Within HSE06, a (010)-oriented surface of Mg2ZnO3 (Ama2) (11.9 Å thick) is found to have an ionization energy of 6.61 eV.

Within r2SCAN, Re substituting for Zn in chalcopyrite ZnSnP2 (I-42d) (1 in 8) is found to have a substitution energy of 2.18 eV.

Within r²SCAN+SOC, the (010) surface of WMoGe4 (Cmmm) (8.2 Å film) is found to have a surface energy of 1.55 J/m2.

A (001)-oriented surface of YNiGe2 (Cmcm) (8.3 Å thick) was studied in r2SCAN, where its work function equals 4.13 eV.

Within BEEF-vdW, a substitutional O impurity at the F site (next to 8 F, 1 La, 1 Na and 2 Sr) in NaSrLaF6 (P3) (x_O = 5.56%) is found to have a net spin moment of the cell of 1 μB and a largest spin moment on one atom of 0.722 μB.

Within Stillinger-Weber (force field), Cd4Zn2S3Te3 (Cm) is found to have a volume of 27.0 Å³/atom.

A neutral La-on-Pd antisite in La2PdAs2 (P63/mmc) (30-atom cell, from the pure elements) was studied in PBEsol, where its defect formation energy equals 2.28 eV.

Within PBEsol+DMFT, a (110)-oriented surface of RhNiZn2 (Fm-3m) (6.2 Å thick) is found to have a calculated band gap of 0.00 eV.

Within HSE06, a neutral missing Ir atom (site 1 of 3) in Ca2Ir5B4 (Fmmm) (44-atom cell, μi = μi(pure element)) (remark: doubtful: it includes the strain energy of another functional's geometry) is found to have a defect formation energy of 3.14 eV.

Within PBEsol, a (010)-oriented surface of ZnBi2F8 (C2/m) (3.7 Å thick) is found to have an electron affinity of 3.52 eV.

CdZn3Se4 (I-42m) was studied in HSE06, where its energy of formation equals -0.83 eV/atom.

Within HSE06, Pb3SSeTe (P3m1) is found to have a calculated widest gap near the Fermi level of 0.959 eV and a calculated gap between filled and empty levels of 0.959 eV.

A neutral In-on-Rh antisite in RhAg2In (P4/mmm) (32-atom supercell) was studied in r2SCAN, where its mean outward shift of the defect site's first shell of neighbours equals 0.065 Å and its largest shift of a host atom equals 0.148 Å.

A (001)-oriented film of Y2PtSi (~7 Å thick, indexed on the ordered crystal's axes, outermost Y replaced by Sc) was studied in r2SCAN, where its work function equals 3.14 eV.

Within HSE06, UFe2B6 (Immm) is found to have a density of states within about 0.4 eV of the Fermi level of 0.284 states/eV per atom, a spin polarisation near the Fermi level of 40.89 % and a largest spin moment on one atom of 1.647 μB.

Hg substituting for Al in chalcopyrite CuAlSe2 (I-42d) (1 in 8) was studied in PBEsol, where its substitution energy equals 1.93 eV.